Calculated properties

r²SCAN predicts that Rh$_{6}$In$_{2}$N (Fm$\bar{3}$m, no. 225) has a bulk modulus of 222 GPa. r2SCAN+rVV10 gives Cs$_{2}$KSmCl$_{6}$ (Fm$\bar{3}$m, no. 225) a bulk modulus of 20 GPa. r²SCAN predicts that Ca$_{4}$Ag$_{3}$ (R$\bar{3}$m, no. 166) has a bulk modulus of 31 GPa. r²SCAN predicts that Pt$_{2}$SnSb (Pmma, no. 51) has a bulk modulus of 141 GPa. r²SCAN gives Li$_{2}$NbO$_{3}$ (Immm, no. 71) a bulk modulus of 149 GPa. r²SCAN predicts that Dy$_{3}$Ni$_{6}$Ga$_{2}$ (Im$\bar{3}$m, no. 229) has a bulk modulus of 112 GPa. r²SCAN predicts that Sc$_{2}$Rh$_{4}$Pd$_{2}$B (I4/mmm, no. 139) has a bulk modulus of 193 GPa. r²SCAN predicts that YMg2Ni2 (I4/mmm) has a bulk modulus of 77 GPa. r²SCAN gives ScMo6S8 (R-3) a bulk modulus of 96 GPa. r²SCAN predicts that BaPt(PO$_{4}$)$_{2}$ (C2/m, no. 12) has a bulk modulus of 75 GPa. r²SCAN gives LaPt$_{3}$ (R$\bar{3}$m, no. 166) a bulk modulus of 171 GPa. r²SCAN predicts that Sr5In4Ga (P4/mmm) has a bulk modulus of 31 GPa.